Calculated properties

1. NiAs-type SnCu (P6_3/mmc), point defect Rh_Sn, substitution level 1/16: DFT-PBEsol (remark: doubtful) energy of substitution 1.5 eV
2. La5InTe4 (I4/m), neutral point defect In_i, 30-atom cell, chemical potentials of the pure elements: DFT-PBEsol formation energy 2.5 eV
3. pyrite-type PbO2 (Pa-3), (001) surface, 8.1 Å film: DFT-r2SCAN mean nearest-neighbour distance 2.085 Å, height difference between the highest and lowest nuclei in the film 7.245 Å, shortest interatomic contact 2.036 Å
4. B5P2AsSb2 (R3m), point defect Bi_Sb (site 2 of 2), substitution level 1/6: mBEEF calculated largest energy gap near the Fermi level 0.645 eV, calculated energy gap between occupied and unoccupied states 0.645 eV